Calculated properties

Q: What does rev-vdW-DF2 on r2SCAN+rVV10 geometries give for the reaction Si-O + H2O → Si-OH + H-O of one molecule with one Si-O bond in a-SiOₓ (x = 1.5, Si44O66 model) (scission of a representative 1.6 Å bond, with 4 O around the attacked silicon and 2 Si subtending 156° at the leaving oxygen) (remark: barely checked against measurements; the glass is a bond-switching model; probably about 0.2 eV too low, to judge by coupled cluster on molecules; the attacked bond doesn't fully break; a higher saddle may lie on the way)?
A: The barrier height ΔE‡ relative to the infinitely separated molecule and glass is 1.27 eV and the barrier height from the molecule's lowest-energy configuration adjacent to the bond is 1.18 eV.

Task: estimate the r2SCAN+rVV10 result for the reaction Si-CH3 + H2O → Si-OH + CH4 of one molecule with one Si-CH3 bond in amorphous porous organosilicate (SiCOH) with a 2:3 molar ratio of methyl groups to silicon (Si27C18O45H54 structural model) (single site chosen for a low-energy transition state: bond length 1.84 Å, Si under attack with 3 O and 1 C neighbors, departing C with 3 H and 1 Si neighbors and angles to the bond of 110°, 111° and 111°) (remark: barely checked against measurements; the glass is a bond-switching model; probably about 0.2 eV too low, to judge by coupled cluster on molecules; includes a lasting rearrangement of the glass).
Answer: barrier height ΔE‡ relative to the infinitely separated molecule and glass 1.57 eV

Q: What does ωB97M-V//r2SCAN+rVV10 give for the reaction O-H* + MoO2Cl2 → O-MoO2Cl* + HCl at a full inhibitor layer of methanesulfonic acid (bound by MeSO3H + OH* → CH3SO3* + H2O; 3.6 per nm²) on amorphous Al2O3 surface bearing 7.2 OH groups per nm² (simulation cell cross-section 1.11 nm²) (remark: not checked against measurements; one patch of a glass that a learned potential made; the slab has a lower form)?
A: The transition-state energy relative to the separated reactants is 1.05 eV, the activation energy Ea referenced to the adsorbed state is 2.03 eV, the reaction energy before product desorption, relative to the separated reactants is 0.09 eV and the reaction energy from the separated reactants to the separated products is 0.30 eV.

Q: What does rev-vdW-DF2 on r2SCAN+rVV10 geometries give for the reaction Si-H + CH3OH → Si-OCH3 + H2 of one molecule with one Si-H bond in amorphous hydrogenated silicon nitride (SiN:H) with 20 atomic percent hydrogen (simulation cell Si44N62H26) (for a single site chosen for its low-energy product, bond length 1.49 Å, the Si under attack bound to 1 H and 3 N and the departing H to 1 Si) (remark: barely checked against measurements; the glass is a bond-switching model; probably about 0.2 eV too low, to judge by coupled cluster on molecules)?
A: The barrier height ΔE‡ relative to the infinitely separated molecule and glass is 1.36 eV and the barrier height from the molecule's lowest-energy configuration adjacent to the bond is 2.06 eV.

Q: What does r2SCAN+rVV10 give for the reaction [C2H6N]* + AlMe3 → Me* + [C2H6N]AlMe2 (AlMe3 = trimethylaluminium) at a full inhibitor layer of bis(dimethylamino)dimethylsilane (bound by SiMe2(NMe2)2 → SiC4H12N* + C2H6N*; 1.3 per nm²) on clean W(110) (simulation cell cross-section 1.48 nm²) (remark: not checked against measurements; from a constrained structure, not a true saddle)?
A: The transition-state energy relative to the separated reactants is -1.02 eV.

Task: estimate the optB88-vdW//r2SCAN+rVV10 result for the reaction Ru(tmm)(CO)3 → Ru(tmm)(CO)2* + CO (Ru(tmm)(CO)3 = tricarbonyl(trimethylenemethane)ruthenium) at a full inhibitor layer of aniline (bound by aniline + OH* → C6H6N* + H2O; 4.2 per nm²), less one molecule per cell, on Cu2O(100) with 5.6 bridging OH/nm² (model of native copper oxide) (simulation cell cross-section 1.43 nm²) (remark: not checked against measurements; from a constrained structure, not a true saddle).
Answer: transition-state energy relative to the separated reactants 1.10 eV, activation energy Ea referenced to the adsorbed state 1.94 eV and ETS(inhibited) − ETS(uninhibited), each at its best site 0.43 eV

Task: estimate the rev-vdW-DF2//r2SCAN+rVV10 result for the reaction HfCp2Me2 → C12H15Hf* + H* (by C-H scission; HfCp2Me2 = bis(cyclopentadienyl)dimethylhafnium) on bare TiSi2(001) in the C54 phase (simulation cell cross-section 1.57 nm²) (remark: r2SCAN+rVV10 missed its lab check on barriers; the slab has a lower form).
Answer: transition-state energy relative to the separated reactants -0.79 eV and highest barrier measured from an on-path minimum 0.85 eV

Q: What does optB88-vdW//r2SCAN+rVV10 give for the reaction N-[C2H6ClSi]* + MoCl5 → N-MoCl4* + [C2H6ClSi]Cl at a full inhibitor layer of dichlorodimethylsilane (bound by SiMe2Cl2 + H* → SiC2H6Cl* + HCl; 2.6 per nm²), less one molecule per cell, on a-Si3N4 with an areal density of 4.3 per nm² for NH2 and 4.3 per nm² for NH (simulation cell cross-section 1.16 nm²) (remark: not checked against measurements; a structure isn't fully relaxed; from a constrained structure, not a true saddle; its edge-sharing tetrahedra may be unusually reactive; one patch of a glass that a learned potential made; the slab has a lower form)?
A: The transition-state energy relative to the separated reactants is 3.06 eV and the activation energy Ea referenced to the adsorbed state is 4.36 eV.